DFT results

Q: What does rev-vdW-DF2 give for the band of the umbrella of CH3 bonded to C (one mode per cell) at the reacting site after the step O-MoCl4* + AlEt3 → O-MoEtCl3* + AlEt2Cl (earlier: MoCl5 binds at O-H and loses Cl as HCl) on OH-terminated α-cristobalite SiO2(101) with 4.9 single Si-OH groups per nm² (1.6 nm² surface cell) (remark: such values missed their lab check in r2SCAN+rVV10; the product may have lower forms)?
A: The harmonic vibrational frequency is 1349 cm-1.

Task: estimate the r2SCAN+rVV10 result for the band of the rock of NH2 bonded to Si (one mode per cell) at the reacting site after the step N-H* + N-HfCl3* → (N)2HfCl2* + HCl (earlier: HfCl4 binds at N-H and loses Cl as HCl) on β-Si3N4(0001) covered with NH2 (6.0 nm⁻²) and NH (6.0 nm⁻²) (1.5 nm² surface cell) (remark: such values missed their lab check in r2SCAN+rVV10; the product may have lower forms).
Answer: harmonic vibrational frequency 844 cm-1 and vibrational wavenumber in the harmonic approximation with hydrogen exchanged for deuterium 695 cm-1